Computed values

When gaseous C2H⁺ (triplet, cation of: ethynyl radical) is calculated with ωB97X-D3(BJ), the harmonic vibrational frequency of mode 1 of 4 (ascending order) is 570 cm-1, the harmonic vibrational frequency of mode 2 of 4 (ascending order) is 812 cm-1, the harmonic vibrational frequency of mode 3 of 4 (ascending order) is 1926 cm-1 and the harmonic vibrational frequency of mode 4 of 4 (ascending order) is 3278 cm-1.
We ran RPBE at r2SCAN's lattice on the gallium–oxygen complex (Ga_In–O_i) in bixbyite In2O3 (Ia-3) (charge 0, C1 symmetry, local vibrational mode: the only one, mainly a stretch of O-O) (remark: its lab check passed, but had no case like this) and found that its vibrational frequency in the harmonic approximation is 880 cm-1.